Calculated properties

a-InGaZnO<sub>4</sub> obtained at a quenching rate of 3 K ps⁻¹, O atom (bonded to 1 In, 1 Ga and 1 Zn at 1.87 to 2.09 Å), defect-free, quenched sample 7 by LAK on r²SCAN geometries (remark: such values missed their lab check; a learned potential made the glass) → oxygen-17 quadrupolar coupling C_Q 4.09 MHz